r2SCAN on HSE06 geometries run on hafnium dioxide (HfO₂) in Pca2₁, Hᵢ-Ta_Hf complex, charge -1, spin 1/2, about C1 symmetry, nucleus: O with 1 Ta at 2.13 Å and 3 Hf at 2.19 to 2.25 Å, 2.13 Å from the atom with the most spin (remark: the electron may be partly the host's own; in a test radical the isotropic part was over 25% off the all-electron value) finished: Fermi contact hyperfine coupling a_iso of ¹⁷O = -3.20 MHz, anisotropic ¹⁷O hyperfine coupling constant b (A∥ = a + 2b) = -4.10 MHz
r2SCAN with HSE06 band edges run on rhombohedral YOF in R-3m, As on F's site (remark: an unsure finite-size correction; the host's gap may be too narrow) finished: (6+/4+) CTL above the VBM = 1.50 eV, (6+/4+) CTL below the CBM = 5.14 eV
r2SCAN + T-matrix and Boltzmann transport run on wurtzite zinc(II) oxide, point defect Pb_Zn, neutral, 1e20 defects/cm³ (remark: this method missed its lab check; the longest shear waves are probably too slow) finished: mean defect scattering rate of 0.5 THz phonons = 0.20 ns⁻¹, mean defect scattering rate of 1 THz phonons = 13 ns⁻¹
r2SCAN+rVV10 run on bare GaN(10-10) surface, Zr atom (bonded to 4 Cl, and to 2 N of the surface) of intact adsorbed ZrCl4, coverage 1.01 per nm² finished: shortest Zr–Cl bond = 2.62 Å, distance from Zr to its farthest bonded Cl neighbor = 2.68 Å, Zr(adsorbate)-N(surface) bond distance = 2.10 Å, height z (z = 0 at the top heavy atom of the adsorbate-free surface) = 1.5 Å
RPBE run on Mg at the Ir/TiN coincidence phase boundary with (111) planes facing each other and N-terminated TiN, one solute atom per 1.02 nm², matched at 16:13 surface cells, rotated by 13.9°, TiN strained by 0.8% and 0.8% (remark: not checked against measurements; an idealized interface, with no sites tried inside the TiN) finished: segregation energy at the most stable site, relative to a substitutional site in bulk Ir (negative = favorable segregation) = -1.25 eV
r2SCAN with HSE06 band edges run on B-Nb2O5 in C2/c, Ce on Nb's site, in the growth that favours it most, with chemical potentials relative to the elements of -8.97 eV for Ce and -7.36 eV for Nb (remark: not checked against measurements) finished: formation energy with the Fermi level at midgap = 1.85 eV
DD-r2SCAN run on diamond cubic elemental silicon, B_Si-Al_Si complex, net spin 1 μB at charge -1 and 0 μB at charge -2 (remark: the pair isn't bound at some charges) finished: generalized coordinate change ΔQ, charge states -1/-2 = 0.92 amu^½ Å, maximum ionic displacement between the -1 and -2 charge states = 0.10 Å
ωB97M-V//r2SCAN+rVV10 run on H-covered 3C-SiC(001)-2×1, neutral Ge atom on Si's site, 1.52 nm² cell (remark: r2SCAN+rVV10 missed its lab check) finished: ΔE_seg (L9 → L1, surface layer), <0 favourable = -0.67 eV, E_seg, 9th → 3rd layer, between dimer rows (negative if favorable) = -0.03 eV, energy of the atom in the third layer under a dimer row relative to the ninth layer = 0.02 eV
r2SCAN run on Ru₂Al₃ in I4/mmm, vacancy-mediated migration of zinc, on Ru's site, paired with a vacancy of Ru (remark: not checked against measurements; an upper bound; activation energies built on it missed their lab check) finished: in-plane migration barrier, (001) plane = 3.37 eV, upper-bound activation energy for migration in three dimensions = 6.63 eV, highest saddle-point energy for solute jumps, relative to the most stable solute–vacancy pair = 2.27 eV
optB88-vdW on rev-vdW-DF2 geometries run on pristine Re(0001), ordered monolayer of the amine C10H6F17N (R-NH2 → RNH2*, R = 1H,1H,2H,2H-perfluorodecyl), 2.54 molecules per nm², 1 per cell (remark: not checked against measurements; noisy by about 0.05 eV) finished: work function of the unfunctionalized surface = 5.25 eV
r2SCAN with HSE06 band edges run on cubic calcium difluoride, point defect Re_Ca, in the growth that favours it most, with chemical potentials relative to the elements of 0 eV for Re and -6.83 eV for Ca (remark: the defect may not keep this charge in a larger cell; an unsure finite-size correction; not checked against measurements) finished: formation energy in the -5 charge state with the Fermi level at the valence band maximum = 47.47 eV
rev-vdW-DF2 run on Ni(cyclo[CCHCHCHCH])(NO) adsorbed on Ni-terminated δ-Ni2Si(100) (axes b < a < c) precovered with 15.3 Si per nm², 1.05 nm² cell (remark: the surface itself rearranges; an adsorbed state may be short-lived) finished: nearest surface Si distance from adsorbate Ni = 2.32 Å, nearest surface Si distance from adsorbate C = 1.89 Å, nearest surface Si distance from adsorbate N = 1.81 Å, nearest surface Si distance from adsorbate O = 1.73 Å, longest Ni–C bond in the adsorbed species = 2.18 Å, longest C-C bond length in the adsorbate = 1.46 Å
r2SCAN on HSE06 geometries run on β-trisilicon tetranitride in P6₃/m, point defect Ir_Si, charge -2, spin 1/2, about C1 symmetry, nucleus: Si with 4 N at 1.66 to 1.78 Å, 2.78 Å from the atom with the most spin (remark: the ground state is unsure) finished: spin density integrated over the atom's Voronoi cell = 0.033 electrons
r2SCAN run on amorphous In-Ga-Zn oxide (In:Ga:Zn = 1:4:1), O atom (bonded to 3 Ga; 3.66 Å from the defect) at interstitial H (charge +1; as a hydroxyl; nearest metals Ga at 2.4 Å, Zn at 2.5 Å, Ga at 3.1 Å, Ga at 3.2 Å and Ga at 3.3 Å) (remark: such values missed their lab check; a learned potential made the glass; includes a lasting rearrangement of the glass) finished: ¹⁷O quadrupole coupling constant (C_Q) = 5.63 MHz, quadrupolar asymmetry parameter η_Q = 0.47
r2SCAN on HSE06 geometries run on θ-aluminium oxide in C2/m, Hᵢ-N_O complex, charge +1, spin 1/2, on the O site with 3 Al at a mean 1.79 Å, about C1 symmetry, nucleus: O with 3 Al at 1.75 to 1.88 Å, 2.84 Å from the atom with the most spin (remark: this charge is never the stable one) finished: ¹⁷O NQCC = 2.82 MHz, spin density integrated over the atom's Voronoi cell = 0.013 electrons
r2SCAN run on an O vacancy near the interface of Al2O3 on cation-terminated In0.5Ga0.5As(001), 5.8 Å into the amorphous Al2O3 from interface 1, the upper cation-terminated (001) face of In0.5Ga0.5As against Al2O3, total charge 0, reaction: the O vacancy + H2 → 2 H on its cations (remark: one path at one site in one model; the H2 is bound to the site; not checked against measurements) finished: formation energy of the initial state from the neutral site and gas-phase H₂ = 0.93 eV, apparent activation energy relative to the separated neutral site and gas-phase H₂ = 0.97 eV, final-state energy relative to the isolated neutral site and gas-phase H₂ = -1.02 eV
DD-RSH-CAM run on stibnite antimony(III) sulfide in Pnma, point defect Arᵢ (remark: this charge state isn't settled) finished: shortest Ar–S bond length, q = 0 = 2.93 Å, shortest Ar–S bond length, q = -2 = 2.96 Å
r2SCAN+rVV10 on r2SCAN geometries run on extra iridium atom in porous organosilicate glass (SiCOH) with a 2:3 methyl-to-Si ratio, mean over cells' lowest sites (remark: not checked against measurements; the glass is a bond-switching model) finished: (+/0) CTL above the VBM = 2.89 eV, (0/-) CTL above the VBM = 4.09 eV
r2SCAN+rVV10 run on polar Pca2_1 Hf₀.₅Zr₀.₅O₂(001) slab between two RuAl(110) electrodes held at the same potential, 8 cation planes thick, ordered alloy, CsCl-type RuAl strained to fit the film, abrupt single-domain model, polarization counted from cubic fluorite, with 1 O added for each outermost cation at its top interface, polarized toward the top interface, at the interface that the polarization points toward (remark: not checked against measurements; the film reconstructed here) finished: number of contacts per unit area between film O and electrode Al atoms = 13.9 per nm², closest O(film)···Al(electrode) contact = 1.79 Å, avg. contact length, film O to electrode Al = 1.89 Å, number of contacts per unit area between film O and electrode Ru atoms = 12.6 per nm², closest O(film)···Ru(electrode) contact = 1.95 Å, avg. contact length, film O to electrode Ru = 2.17 Å
PBEsol run on single Au adatom on the diamond(111)–H surface at full termination, one H per top C site (remark: the same calculation in r2SCAN+rVV10 missed its lab check on metal adatoms) finished: adatom adsorption energy, E_ads = E(slab+atom) − E(slab) − E(atom) = -0.643 eV
HSE06 run on V_O containing one H in amorphous In_3W_1Zn_2O_x, mean over sites (remark: a learned potential made the glass; not checked against measurements) finished: ΔE‡ of the lowest-barrier hop from H on metal to hydroxyl, defect charge +1 = 1.08 eV, minimum single-hop migration barrier of H among metal sites, q = +1 = 1.28 eV
HSE06 run on oxygen vacancy with incorporated sulfur near the interface between amorphous HfO₂ and the amorphous In₂O₃ beneath it, 6.5 Å into the amorphous In2O3 from interface 1 (remark: one site in one model; shallow levels aren't counted; includes a wider rearrangement of the stack; a more oxidized form may be more stable) finished: stable charge state at the a-In₂O₃ VBM = 3 e, stable charge state with the Fermi level at the conduction band minimum of a-In₂O₃ = 0.00 e
r2SCAN+rVV10 run on hydroxylated bixbyite In₂O₃(111) surface with 3.4 bridging OH groups per nm², O atom (in C4H13N2OSn; bonded to H and Sn) of the adsorbed product of the step O-Sn(NMe2)3* + H2O → O-Sn(NMe2)2(OH)* + HNMe2 (earlier: Sn(NMe2)4 binds at O-H and loses NMe2 as HNMe2), coverage 0.56 per nm² (remark: the product may have lower forms) finished: interatomic distance between bonded O and H atoms = 0.96 Å, interatomic distance between bonded O and Sn atoms = 2.02 Å, height z (z = 0 at the top heavy atom of the adsorbate-free surface) = 3.4 Å
r2SCAN run on interstitial H near the interfaces of ZrO₂ over SiO₂ on Si(001), 1.0 Å into the amorphous ZrO2 from interface 3, the second interface of SiO2 with ZrO2, bonded to 1 O at charge +1, bonded to 2 Zr at charge -1 (remark: one site in one model; the H stays a proton, with its electrons on the stack's own atoms; not converged with the cell's size; its depth differs with its charge; the same calculation in HSE06 missed its lab check) finished: effective electron correlation energy, U_eff, of the defect in charge state 0 = -2.88 eV